Compound & Symmetry & System & Theory & Remark & Formation energy [eV] \\
\hline
Sn$_2$Ge$_5$Si$_9$ & P1 & neutral tin vacancy (V$_{\mathrm{Sn}}$) (next to 1 Ge and 3 Si), 32-site supercell, all Δμ = 0 relative to the elemental phases & r²SCAN & - & 1.87 \\
Ba5Ga5Si & P-6m2 & neutral Ga vacancy (4-fold site), 33-atom cell, from the pure elements & PET-MAD-S 1.6 (machine-learned potential) & - & 1.44 \\
CdHg$_6$Te$_7$ & R3m & neutral mercury self-interstitial (Hg$_{\mathrm{i}}$), 42-site supercell, all Δμ = 0 relative to the elemental phases & r²SCAN & doubtful: it includes the strain energy of another functional's geometry & 1.66 \\
LaInAl & P31m & neutral aluminum self-interstitial (Al$_{\mathrm{i}}$), 27-site supercell, all Δμ = 0 relative to the elemental phases & GGA-PBEsol & doubtful: a reported test of magnetic order or of stability may not show what is said of it & 0.25 \\
WZ AlAs & - & neutral interstitial lithium atom (Li$_{\mathrm{i}}$), supercell of 48 atoms, under arsenic-rich conditions & LDA & doubtful: it includes the strain energy of another functional's geometry & 0.30 \\
RuPd7 & Fm-3m & neutral O interstitial, 32-atom cell, Ru-rich & r²SCAN & doubtful & 0.26 \\
TiMo$_4$S$_8$Se$_2$ & - & neutral selenium-on-molybdenum antisite (Se$_{\mathrm{Mo}}$) (site 3 of 4) in a sheet, 30-site supercell, all Δμ = 0 relative to the elemental phases & r²SCAN & - & 6.19 \\
Ta$_3$NbW$_2$Ru$_2$ & Pmm2 & neutral niobium-on-tungsten antisite (Nb$_{\mathrm{W}}$), 32-site supercell, all Δμ = 0 relative to the elemental phases & AM05 & doubtful: it includes the strain energy of another functional's geometry & 0.03 \\
Sn$_5$Si$_7$ & Pmm2 & neutral silicon vacancy (V$_{\mathrm{Si}}$) (site 5 of 7), supercell of 24 atoms, under tin-rich conditions & mBEEF & doubtful: it includes the strain energy of another functional's geometry & 2.91 \\
Cd$_2$Zn$_3$S$_3$Se$_2$ & Cm & neutral cadmium vacancy (V$_{\mathrm{Cd}}$) (next to 1 S and 3 Se), 30-site supercell, all Δμ = 0 relative to the elemental phases & GGA-PBEsol & doubtful & 2.63 \\
TaMo3Se4Te4 & P1 & neutral Te interstitial, 24-atom cell, from the pure elements & PET-OMat-S (machine-learned potential) & doubtful: it includes the strain energy of another functional's geometry & 2.88 \\
NiTi2O5 & Cmcm & neutral O vacancy (next to 2 Ni and 2 Ti), 48-atom cell, from the pure elements & r²SCAN & - & 4.93 \\
Mg$_2$Cd$_4$Se$_3$Te$_3$ & Cm & neutral magnesium vacancy (V$_{\mathrm{Mg}}$) (next to 3 Se and 1 Te), 36-site supercell, all Δμ = 0 relative to the elemental phases & WC & doubtful: it includes the strain energy of another functional's geometry & 4.20 \\
PdAu$_6$Cu & P4/mmm & neutral copper self-interstitial (Cu$_{\mathrm{i}}$), 32-site supercell, all Δμ = 0 relative to the elemental phases & MACE-MPA-0 (machine-learned potential) & - & 1.97 \\
BaZrP2 & R-3m & neutral Li interstitial, 28-atom cell, from the pure elements & PET-OMAD-S (machine-learned potential) & - & -0.26 \\
Ba2PtCuSb2 & P-6m2 & neutral Cu vacancy, 24-atom cell, from the pure elements & PET-MAD-S 1.6 (machine-learned potential) & - & 0.58 \\
CsSrF3 & P4/mbm & neutral Sr-on-Cs antisite, 40-atom cell, from the pure elements & r²SCAN & - & 1.20 \\
Al$_2$S$_2$Se & I4$_1$md & neutral sulfur-on-selenium antisite (S$_{\mathrm{Se}}$), 40-site supercell, all Δμ = 0 relative to the elemental phases & PET-OMat-S (machine-learned potential) & - & -0.26 \\
TiWMoAl & F-43m & neutral Ti-on-Al antisite, 32-atom cell, from the pure elements & r²SCAN & - & -0.37 \\
ordered PbS$_{0.25}$Se$_{0.25}$Te$_{0.5}$ & Pm, no. 6 & neutral missing lead atom (next to 1 S), pure-element reservoirs, 32-atom supercell & MACE-MPA-0 (machine-learned potential) & - & 1.41 \\
Ti$_2$RuPt$_5$ & Pbam & neutral titanium-on-platinum antisite (Ti$_{\mathrm{Pt}}$) (site 3 of 3), 32-site supercell, all Δμ = 0 relative to the elemental phases & PET-OMat-S (machine-learned potential) & - & -0.19 \\
Pt$_2$Ni$_3$Al$_5$ & P4/mmm & neutral nickel vacancy (V$_{\mathrm{Ni}}$) (8-fold site), 40-site supercell, all Δμ = 0 relative to the elemental phases & PET-OMat-S (machine-learned potential) & - & 1.03 \\
Rb$_2$KPdF$_6$ & I4/m & neutral fluorine self-interstitial (F$_{\mathrm{i}}$), 30-site supercell, all Δμ = 0 relative to the elemental phases & HSE06 & doubtful: it includes the strain energy of another functional's geometry & -0.94 \\
ordered In$_{0.25}$Ga$_{0.25}$Al$_{0.5}$P & P222$_1$, no. 17 & neutral missing phosphorus atom (next to 2 Al, 1 Ga and 1 In), pure-element reservoirs, 32-atom supercell & SCAN & doubtful: it includes the strain energy of another functional's geometry & 3.71 \\